Calculated properties

| crystal | case | method | remark | Gibbs energy of the product complex relative to the separated reactants (25 °C) [kJ/mol] |
|---|---|---|---|---|
| wet-etch step in which F⁻(aq) cleaves the Si-Si bond of Si(OH)3-Si(GeH3)3 (cluster model of SiGe) | 3 further explicit waters, etchant at 1 mol/L, associative path | PBE0-D3(BJ)/SMD//B3LYP-D4 | this method missed its lab check | -54.0 |
| Si-O scission of Si(C3H7)(OH)2-OSiH3 by H2O aided by H3PO4 in water, modelling a low-k film or a silane-derived monolayer | 3 further explicit waters, etchant at 1 mol/L, associative path | r2SCAN-D4/SMD//B3LYP-D4 | this method missed its lab check | 21.5 |
| the aqueous oxidation of the Si-Ge bond of SiF3-Ge(SiH3)3 (a cluster model of SiGe) by peracetic acid | 3 further explicit waters, etchant at 1 mol/L, multistep oxidation | PBE0-D3(BJ)/SMD//B3LYP-D4 | this method missed its lab check | -410.9 |
| aqueous cleavage of the Si-O bond of SiF-O at a corner of the cube Si8O12, whose other corners bear H (a cluster model of SiO2) by HF | 3 further explicit waters, etchant at 1 mol/L, associative path | LC-ωPBE-D3(BJ)/SMD//B3LYP-D4 | this method missed its lab check | 31.5 |
| HF2⁻ attack on a Ga(OH)2(H2O)-OGa(OH)2(H2O) cluster representing Ga2O3 with Ga–O bond rupture in aqueous medium | 3 further explicit waters, etchant at 1 mol/L, a path on which the metal first binds the new group | ωB97M-V/SMD//B3LYP-D4 | this method missed its lab check; includes the metal's uptake of water; the metal may hold too few waters; forms with a further bridge, which can be much lower, were left out | -22.4 |
| the aqueous cleavage of the Si-N bond of Si(NH2)2-NH in the ring Si(NH2)2NH(SiH2NH)3 (a cluster model of silicon nitride) by H3PO4 | 3 further explicit waters, etchant at 1 mol/L, associative path | PBE0-D3(BJ)/SMD//B3LYP-D4 | this method missed its lab check | -98.7 |
| the aqueous cleavage of the B-O bond of B(OH)2-OSi(OH)3 (a cluster model of borosilicate glass) by water | 6 further explicit waters, in pure water, associative path | ωB97M-V/SMD//B3LYP-D4 | this method missed its lab check | 9.7 |
| Si–Si bond cleavage by aqueous NH2O⁻ at the (100)-like SiH(OH)-Si edge site of the H-terminated Si10 cage cluster | 3 further explicit waters, etchant at 1 mol/L, associative path | ωB97M-V/C-PCM//B3LYP-D4 | this method missed its lab check | -87.5 |
| aqueous In-As scission with HF as the etching species (In(OH)2(H2O)-AsH2 cluster for InAs) | 2 further explicit waters, etchant at 1 mol/L, a path on which the metal first binds the new group | r2SCAN-D4/SMD//B3LYP-D4 | this method missed its lab check; includes the metal's uptake of water; the metal may hold too few waters | 14.8 |
| the aqueous cleavage of the Si-O bond of Si(OH)3-OZr(OH)3 (a cluster model of a silicate of Zr) by H3PO4 | 3 further explicit waters, etchant at 1 mol/L, associative path | LC-ωPBE-D3(BJ)/SMD//B3LYP-D4 | this method missed its lab check; includes the metal's uptake of water; the metal may hold too few waters; forms with a further bridge, which can be much lower, were left out | -34.3 |
| the aqueous cleavage of the Si-Si bond of SiH3-SiH3 (a cluster model of silicon) by water | 6 further explicit waters, in pure water, associative path | ωB97M-V/C-PCM//B3LYP-D4 | this method missed its lab check | -56.7 |
| the aqueous cleavage of the Ga-N bond of Ga(OH)F(H2O)-NHGa(OH)2(H2O) (a cluster model of GaN) by HF2⁻ | 3 further explicit waters, etchant at 1 mol/L, a path on which the metal first binds the new group | ωB97M-V/C-PCM//B3LYP-D4 | this method missed its lab check; includes the metal's uptake of water; the metal may hold too few waters; forms with a further bridge, which can be much lower, were left out | -54.2 |
| aqueous Si-O scission with H3PO4 as the etching species (Si(OSiH3)(OH)2-OSiH3 cluster for SiO2) | 1 further explicit water, etchant at 1 mol/L, associative path | ωB97M-V/C-PCM//B3LYP-D4 | this method missed its lab check | 33.2 |
| HF2⁻ attack on a Si(GeH3)(OH)2-GeH3 cluster representing SiGe with Si–Ge bond rupture in aqueous medium | 4 further explicit waters, etchant at 1 mol/L, associative path | LC-ωPBE-D3(BJ)/SMD//B3LYP-D4 | this method missed its lab check | -75.0 |
| the aqueous cleavage of the Si-Si bond of SiH2(SiH3)-SiH3 (a cluster model of silicon) by OH⁻ | 2 further explicit waters, etchant at 1 mol/L, associative path | ωB97M-V/SMD//B3LYP-D4 | this method missed its lab check | -77.3 |
| H3O⁺-promoted hydrolysis of the Si–H bond of Si(OH)3-H in aqueous acid | 3 further explicit waters, etchant at 1 mol/L, associative path | DLPNO-CCSD(T)/CBS//B3LYP-D4 plus ωB97M-V/SMD solvation | this method missed its lab check; a structure keeps a stray imaginary mode; probably too high, as the hydronium must stay beside the bond | -39.4 |
| wet-etch cleavage of the Si-C bond of SiF3-CH2NH2 by HF in water (cluster stand-in for an as-deposited or plasma-exposed low-k film) | 3 further explicit waters, etchant at 1 mol/L, associative path | ωB97M-V/SMD//B3LYP-D4 | this method missed its lab check | -175.5 |
| the aqueous cleavage of the Si-Si bond of Si(SiH3)(OH)2-SiH3 (a cluster model of silicon) by OH⁻ | no further explicit waters, etchant at 1 mol/L, associative path | PBE0-D3(BJ)/SMD//B3LYP-D4 | this method missed its lab check; with so few waters the separated reactants lie too high, so the etchant seems too reactive | -138.3 |
| Si–Si bond scission in SiH(SiH3)(OH)-SiH3 (Si cluster model) by aqueous F⁻ in the presence of NH4⁺ | 3 further explicit waters, etchant at 1 mol/L, its parts already together, associative path | LC-ωPBE-D3(BJ)/SMD//B3LYP-D4 | this method missed its lab check | -59.8 |
| the aqueous cleavage of the Si-N bond of SiF3-N(SiH3)2 (a cluster model of silicon nitride) by H3PO4 | 1 further explicit water, etchant at 1 mol/L, associative path | ωB97M-V/C-PCM//B3LYP-D4 | this method missed its lab check | -18.8 |
| aqueous cleavage of the Si-O bond of Si(SiH3)3-OH (a cluster model of silicon) by F⁻ | 3 further explicit waters, etchant at 1 mol/L, associative path | PBE0-D3(BJ)/SMD//B3LYP-D4 | this method missed its lab check | 87.2 |
| aqueous OH⁻ cleaving the Si-Si bond of SiH(OH)-SiH2 in the ring SiH(OH)(SiH2)5 (amorphous Si, cluster model) | 3 further explicit waters, etchant at 1 mol/L, associative path | ωB97M-V/SMD//B3LYP-D4 | this method missed its lab check | -100.8 |
| the aqueous cleavage of the Si-As bond of SiF3-AsH2 (a cluster model of arsenic-doped silicon) by HF | 3 further explicit waters, etchant at 1 mol/L, associative path | LC-ωPBE-D3(BJ)/SMD//B3LYP-D4 | this method missed its lab check; a structure keeps a stray imaginary mode | -68.5 |
| HO2⁻-mediated oxidation of the Si-Si bond of SiF3-SiF3 (cluster model for Si) in water | 3 further explicit waters, etchant at 1 mol/L, multistep oxidation | ωB97M-V/SMD//B3LYP-D4 | this method missed its lab check | -677.5 |
| the aqueous cleavage of the Si-P bond of Si(OH)3-PH2 (a cluster model of phosphorus-doped silicon) by HF2⁻ | 3 further explicit waters, etchant at 1 mol/L, associative path | PBE0-D3(BJ)/SMD//B3LYP-D4 | this method missed its lab check | -72.7 |
| hydrolysis of the Si–O bond in SiF3-OAl(OH)2(H2O) (aluminum silicate cluster model) by water in aqueous solution | 3 further explicit waters, in pure water, associative path | r2SCAN-D4/SMD//B3LYP-D4 | this method missed its lab check; includes the metal's uptake of water; the metal may hold too few waters; forms with a further bridge, which can be much lower, were left out | -0.3 |
| wet-etch step in which F⁻ breaks the Si-N bond of SiF2-NH in ring SiF2NH(SiH2NH), a cluster representing silicon nitride, in water | 3 further explicit waters, etchant at 1 mol/L, associative path | PBE0-D3(BJ)/SMD//B3LYP-D4 | this method missed its lab check | -107.8 |
| the aqueous cleavage of the In-O bond of In(OH)2(H2O)-OSn(OH)3 (a cluster model of an oxide of In, Ga, Zn or Sn, such as IGZO or ITO) by HF | 3 further explicit waters, etchant at 1 mol/L, a path on which the metal first binds the new group | PBE0-D3(BJ)/SMD//B3LYP-D4 | this method missed its lab check; a structure keeps a stray imaginary mode; includes the metal's uptake of water; the metal may hold too few waters; forms with a further bridge, which can be much lower, were left out | -72.3 |
| H2PO4⁻ attack on a Ga(OH)2(H2O)-OGa(OH)2(H2O) cluster representing Ga2O3 with Ga–O bond rupture in aqueous medium | 3 further explicit waters, etchant at 1 mol/L, a path on which the metal first binds the new group | r2SCAN-D4/SMD//B3LYP-D4 | this method missed its lab check; includes the metal's uptake of water; the metal may hold too few waters; forms with a further bridge, which can be much lower, were left out | -48.8 |